DFT results

cubic SrRuO3, Ru(3d5/2) photoemission peak; hybrid DFT (HSE06); E_B referred to the Fermi level: 279.12 eV
Ag2 Ba1 Hg2 O4 (#125), free carriers (electrons); r²SCAN with spin–orbit coupling; (S²σ/τ)_max at T = 300 K: 2.6 ×10¹⁰ W/(m K² s); (S²σ/τ)_max at T = 600 K: 10 ×10¹⁰ W/(m K² s); (S²σ/τ)_max at T = 900 K: 22 ×10¹⁰ W/(m K² s)
As1 Cu3 S2 Se2 (#5); r²SCAN with spin–orbit coupling (remark: The undoped crystal's own electrons and holes change the coefficient by 10 μV/K or more up to 10²¹ per cm³ at 300 K, up to 10²¹ at 600 K and up to 10²¹ at 900 K, and the second set's often at heavier doping and lower temperature too. Those values hang on the overlap, and on giving electrons and holes the same relaxation time. r2SCAN can close a real gap. HSE06 gives these bands a gap of 0.21 eV); thermoelectric power of the undoped crystal along its least conducting principal axis at 300 K: 36 μV/K; thermoelectric power of the undoped crystal along its least conducting principal axis at 600 K: 71 μV/K; thermoelectric power of the undoped crystal along its least conducting principal axis at 900 K: 98 μV/K
orthorhombic HoAlO3; DFT (r2SCAN) (remark: without LO-TO splitting); ω_max(Γ): 739 1/cm